DFT results

Task: estimate the BEEF-vdW result for monoclinic Cd5SSeTe3 (Cm, #8) (under biaxial strain of +4.5% in the (001) plane).
Answer: calculated band gap 0.44 eV